First-principles data

When a surface O atom (bonded to 3 Hf, and to Hf of the adsorbate; 1.2 Å below the adsorbate-free surface's top heavy atom) beside the adsorbed product of the step O-H* + Hf(OtBu)4 → O-Hf(OtBu)3* + tBuOH on hydroxylated monoclinic HfO$_2$($\bar{1}$11) surface (2.3 terminal OH/nm², 2.3 bridging OH/nm²) (coverage 0.76 per nm²) is calculated with HSE06 ΔSCF on r2SCAN+rVV10 geometries (remark: its lab check passed, but had no case like this; the product may have lower forms), the core-level O 1s binding energy (from the vacuum level of the adsorbate-free surface, calibrated to one measured line) is 535.29 eV and the core-level O 1s binding-energy shift (relative to the substrate's own line) is 0.10 eV.